gas-phase dissociative ionization e⁻ + Ge(OEt)2 → Ge(OEt) + OEt⁺ (rearranged) + 2 e⁻ | CCSD(T)//ωB97X-D3(BJ) (remark: not checked against measurements) | thermochemical threshold energy at 0 K: 10.36 eV
gas-phase dissociative ionization e⁻ + Ti(NH2)(NMe2) → Ti(NH2) + NMe2⁺ (rearranged) + 2 e⁻ | r2SCAN-D4//ωB97X-D3(BJ) (remark: not checked against measurements; a structure keeps a stray imaginary mode) | thermochemical threshold energy at 0 K: 9.48 eV
gas-phase dissociative ionization e⁻ + CuCl(py) → Cu(py) + Cl⁺ + 2 e⁻, py: pyridine | CCSD(T)//ωB97X-D3(BJ) (remark: not checked against measurements) | thermochemical threshold energy at 0 K: 18.03 eV
gas-phase ion-pair formation e⁻ + MgCp(OtBu) → MgCp⁺ + OtBu⁻ + e⁻ | B2GP-PLYP-D3(BJ)//ωB97X-D3(BJ) (remark: not checked against measurements) | thermochemical threshold energy at 0 K: 8.97 eV
the gas-phase dissociative electron attachment e⁻ + SiMe2F(NHSiMe3) → SiMe2F + NHSiMe3⁻ | CCSD(T)//ωB97X-D3(BJ) (remark: not checked against measurements) | thermochemical threshold energy at 0 K: 3.32 eV
gas-phase dissociative ionization e⁻ + BMe3(NHMe2) → BMe3 + HNMe2⁺ + 2 e⁻ | PBE0-D3(BJ)//ωB97X-D3(BJ) (remark: not checked against measurements) | thermochemical threshold energy at 0 K: 8.78 eV
the gas-phase dissociative ionization e⁻ + PMe2(tBu) → PMe2 + tBu⁺ + 2 e⁻ | CCSD(T)//ωB97X-D3(BJ) (remark: not checked against measurements) | thermochemical threshold energy at 0 K: 9.68 eV
gas-phase dissociative ionization e⁻ + Co(vtms)(CO)2(NO) → Co(vtms)(CO)2⁺ + NO + 2 e⁻, vtms: vinyltrimethylsilane | PBE0-D3(BJ)//ωB97X-D3(BJ) (remark: not checked against measurements) | thermochemical threshold energy at 0 K: 8.01 eV
gas-phase dissociative ionization e⁻ + InPhCl2 → InPhCl + Cl⁺ + 2 e⁻ | CCSD(T)//ωB97X-D3(BJ) (remark: not checked against measurements) | thermochemical threshold energy at 0 K: 16.85 eV
gas-phase ion-pair formation e⁻ + Mo(NCMe)2 → Mo(NCMe)⁻ + MeCN⁺ + e⁻, NCMe: acetonitrile | PBE0-D3(BJ)//ωB97X-D3(BJ) (remark: not checked against measurements; a ground state's spin is unsure) | thermochemical threshold energy at 0 K: 12.98 eV
gas-phase dissociative electron attachment e⁻ + Mg(SiMe3)2 → Mg(SiMe3) + SiMe3⁻ | PBE0-D3(BJ)//ωB97X-D3(BJ) (remark: not checked against measurements) | thermochemical threshold energy at 0 K: 1.45 eV
gas-phase dissociative ionization e⁻ + W(NtBu)(NMe2) → W(NtBu) + NMe2⁺ (rearranged) + 2 e⁻ | B2GP-PLYP-D3(BJ)//ωB97X-D3(BJ) (remark: not checked against measurements; a ground state's spin is unsure; spin-contaminated) | thermochemical threshold energy at 0 K: 9.24 eV
gas-phase dissociative ionization e⁻ + WCl₅(thf) → WCl₅ + THF⁺ + 2 e⁻, thf: tetrahydrofuran | ωB97M-V//ωB97X-D3(BJ) (remark: not checked against measurements) | thermochemical threshold energy at 0 K: 10.32 eV
the gas-phase dissociative ionization e⁻ + Al(NMe2)2 → Al(NMe2) + NMe2⁺ (rearranged) + 2 e⁻ | PBE0-D3(BJ)//ωB97X-D3(BJ) (remark: not checked against measurements) | thermochemical threshold energy at 0 K: 7.86 eV
gas-phase dissociative ionization e⁻ + PCl2(NEt2) → PCl2⁺ + NEt2 + 2 e⁻ | CCSD(T)//ωB97X-D3(BJ) (remark: not checked against measurements) | thermochemical threshold energy at 0 K: 11.74 eV
gas-phase dissociative ionization e⁻ + Hf(NHMe)(NMe2)3 → Hf(NMe2)3⁺ + NHMe + 2 e⁻ | ωB97M-V//ωB97X-D3(BJ) (remark: not checked against measurements) | thermochemical threshold energy at 0 K: 9.59 eV